DFT results

compound & space group & system & theory & remark & relative energy vs. P1 ordering [meV per atom] \\
\hline
SrAg₂GeS₃Se & P2₁ & - & vdW-DF3-opt2 & doubtful: it includes the strain energy of another functional's geometry & -0.487 \\
Se₃S & C2 & C2-ordered, unlike-pair fraction 50% & r²SCAN+D3(BJ) & - & -4.572 \\
Ba2SiGeTe6 & P-1 & P-1 order with 100% unlike pairs & HSE06 & doubtful: it includes the strain energy of another functional's geometry & -0.541 \\
Zn₂In₂GaGe & P1̄ & P1̄-ordered, unlike-pair fraction 67% & r²SCAN+SOC & doubtful: it includes the strain energy of another functional's geometry & 5.230 \\